Task: estimate the DFT (r2SCAN) result for tetragonal HfPa2SiN2 (I-4m2).
Answer: in-plane strain ε at the optimal symmetry-retaining epitaxial match with diamond(001) 0.2 %, minimum matching area A_min on diamond(001) for a misfit tolerance of 2% 13 Å², lattice mismatch strain with (001) diamond for the best simple match that retains symmetry 0.2 % and misfit strain for the best simple match to diamond(001) 0.2 %

Q: What does r2SCAN+rVV10 with HSE06 band edges give for tetragonal CuBSe2(101) covered by orthorhombic calcium titanate (010)?
A: The valence band offset ΔEv (positive if lower in CuBSe2) is -2.04 eV and the conduction band offset ΔEc (positive if lower in CuBSe2) is -0.458 eV.

Q: What does r2SCAN+rVV10 with HSE06 band edges give for palmierite-type barium orthovanadate (0001) covered by antifluorite lithium oxide (111)?
A: The valence band offset ΔEv (positive if lower in Ba3V2O8) is 1.72 eV and the conduction band offset ΔEc (positive if lower in Ba3V2O8) is 3.04 eV.

Q: What does r2SCAN+rVV10 with HSE06 band edges give for chalcopyrite zinc tin antimonide (110) covered by cubic cadmium selenide (110)?
A: The valence band offset ΔEv (positive if lower in ZnSnSb2) is -1.36 eV and the conduction band offset ΔEc (positive if lower in ZnSnSb2) is -0.329 eV.

Q: What does r2SCAN+rVV10 give for trigonal V6C5(0001) on fcc copper(111)?
A: The ideal work of separation is 4.04 J m⁻², the shortest interatomic distance across the interface is 1.94 Å and the contact potential across the interface is 0.576 eV.

Task: estimate the r2SCAN+rVV10 with HSE06 band edges result for Fd-3m YPt2(111) on Fm-3m Li3Sb(111) (remark: this method failed a lab check: a barrier's change between two metals on one substrate).
Answer: n-type Schottky barrier height 0.967 eV and p-type Schottky barrier height 0.0612 eV

Task: estimate the HSE06 + spin-orbit coupling result for the In0.4375Ga0.5625As0.9375Sb0.0625–In0.25Al0.75As0.5Sb0.5 heterointerface on a (001) InP substrate.
Answer: conduction band offset ΔEc (positive if lower in In0.4375Ga0.5625As0.9375Sb0.0625) 0.962 eV, valence band offset ΔEv (positive if lower in In0.25Al0.75As0.5Sb0.5) -0.0567 eV, computed Eg(In0.4375Ga0.5625As0.9375Sb0.0625) 0.539 eV and computed Eg(In0.25Al0.75As0.5Sb0.5) 1.44 eV

Task: estimate the r2SCAN+rVV10 result for trigonal Ti3CN (P3m1).
Answer: volume per atom 11.6 A^3/atom

Task: estimate the r2SCAN+rVV10 result for CuAl2-type iron distannide (100) on hexagonal gallium nitride (10-10) (remark: this method failed a lab check: work of separation).
Answer: ideal work of separation 2.03 J m⁻²

Q: What does DFT (r2SCAN) give for rhombohedral VTiC2 (R-3m)?
A: The incompressibility is 293 GPa.

Task: estimate the r2SCAN+rVV10 result for hexagonal titanium(0001) on hexagonal zinc oxide (11-20).
Answer: shortest interatomic distance across the interface 1.94 Å and interfacial dipole shift 0.226 eV

Task: estimate the HSE06 + spin-orbit coupling result for the InGaAs (93.75% In)–In0.6875Al0.3125As0.375P0.625 heterointerface on a (001) In0.75Al0.25As substrate.
Answer: conduction band offset ΔEc (positive if lower in In0.9375Ga0.0625As) 0.695 eV, valence band offset ΔEv (positive if lower in In0.6875Al0.3125As0.375P0.625) 0.336 eV, computed Eg(In0.9375Ga0.0625As) 0.333 eV and computed Eg(In0.6875Al0.3125As0.375P0.625) 1.36 eV

Q: What does r2SCAN+rVV10 with HSE06 band edges give for cubic cesium hexachlorostannate (110) covered by zinc-blende zinc telluride (110)?
A: The valence band offset ΔEv (positive if lower in Cs2SnCl6) is 2.82 eV and the conduction band offset ΔEc (positive if lower in Cs2SnCl6) is 0.934 eV.

Q: What does r2SCAN+rVV10 give for hexagonal magnesium(0001) on hexagonal hafnium(0001)?
A: The ideal work of separation is 2.71 J m⁻², the shortest interatomic distance across the interface is 3.18 Å and the contact potential across the interface is -0.746 eV.

Q: What does r2SCAN+rVV10 with HSE06 band edges give for marcasite-type copper diselenide (010) on hexagonal potassium antimonide (10-11) (remark: this method failed a lab check: a barrier's change between two metals on one substrate)?
A: The n-type Schottky barrier height is 0.574 eV and the p-type Schottky barrier height is 0.295 eV.

Q: What does r2SCAN+rVV10 give for rock-salt magnesium oxide (100) on cubic Ca3BiN(100)?
A: The ideal work of separation is 0.754 J m⁻², the shortest interatomic distance across the interface is 2.10 Å and the interfacial dipole shift is -0.278 eV.